At the DFT-r2SCAN level, monoclinic NaGaH3 (space group P2_1/c) shows a mean atoms-in-molecules (AIM) basin volume for Na of 10.2 Å^3, a mean atoms-in-molecules (AIM) basin volume for Ga of 19.6 Å^3 and a mean atoms-in-molecules (AIM) basin volume for H of 13.7 Å^3.